Simulation summary

Q: What does GGA-PBE give for ordered In0.5Ga0.5N in P3m1?
A: The shear modulus (Hill average) is 69.45 GPa, the Young's modulus (Hill average) is 178.6 GPa, the elastic constant C11 is 231.5 GPa, the elastic constant C12 is 93.05 GPa and the elastic constant C13 is 79.39 GPa.

Q: What does SevenNet-0 (machine-learned potential) give for W2MoTa in P2/m?
A: The lowest optical phonon at the zone centre (negative if imaginary) is 74.83 cm⁻¹.